Computed values

Compound	Space group	Method	Result
tetragonal ZnRh2Ru	P4/mmm	r2SCAN	imaginary part of the dielectric constant due to interband transitions at 3 eV 19; imaginary part of the dielectric constant due to interband transitions at 5 eV 5.9
monoclinic GaInAg2Te2Se2	C2	HSE06	calculated VBM–CBM gap 1.15 eV
monoclinic C6H11BrO2	P2_1/c	r²SCAN+rVV10	⟨V_Bader⟩(C) 7.9 Å3; ⟨V_Bader⟩(H) 6.1 Å3; ⟨V_Bader⟩(O) 17.0 Å3; ⟨V_Bader⟩(Br) 33.4 Å3
tetragonal AgRuSc2	P4/mmm	r2SCAN	imaginary part of the dielectric constant due to interband transitions at 0.5 eV 53; imaginary part of the dielectric constant due to interband transitions at 0.75 eV 26; imaginary part of the dielectric constant due to interband transitions at 1 eV 22; imaginary part of the dielectric constant due to interband transitions at 1.25 eV 20; imaginary part of the dielectric constant due to interband transitions at 1.5 eV 18; imaginary part of the dielectric constant due to interband transitions at 2 eV 13
tetragonal AuCu2Ni	P4/mmm	r2SCAN	plasma energy 5.94 eV; RMS Fermi velocity 6.96 ×10⁵ m/s; bulk resistivity × electron mean free path 9.85 ×10⁻¹⁶ Ω m²; ωp,min 5.59 eV; largest intraband plasma frequency 6.58 eV; best-axis ρλ 8.31 ×10⁻¹⁶ Ω m²
orthorhombic Al4Cu2HfSc	Amm2	r2SCAN	reflectivity at 450 nm 52 %; reflectivity at 550 nm 53 %; reflectivity at 633 nm 54 %; reflectivity at 650 nm 55 %
orthorhombic ordered CsI0.75Cl0.25	Cmmm	r²SCAN+rVV10	CBM effective mass 0.38 m0
monoclinic Co2Ge3O8	C2/m	r²SCAN+U	effective mass of holes in the b direction 1.4 m0; hole effective mass mh* at 2° from [100] 7.5 m0; mh* (2° from c*) 29 m0